## stannite-type Cu₂HgGeS₄, Ni incorporated on the Hg sublattice (Ni_Hg), 1 out of 4
HSE06 hybrid DFT results
calculated widest gap near the Fermi level: 0.893 eV
calculated gap between filled and empty levels: 0.000 eV
largest spin moment on one atom: 1.235 μB
observed: undoped Cu2HgGeS4 (high-temperature orthorhombic, Pmn21): band gap 1.6 eV